Computed values

## bare Cu(111), surface Cu atom (bonded to 9 Cu, and to Se of the adsorbate; 0.1 Å above the adsorbate-free surface's top heavy atom) beside intact adsorbed H2Se, coverage 1.14 per nm²
RPBE ΔSCF on r2SCAN+rVV10 geometries results
remark: its lab check passed, but had no case like this
core-level Cu 2p3/2 binding energy (from the Fermi level, calibrated to one measured line): 932.79 eV
core-level Cu 2p3/2 binding-energy shift (relative to the substrate's own line): -0.02 eV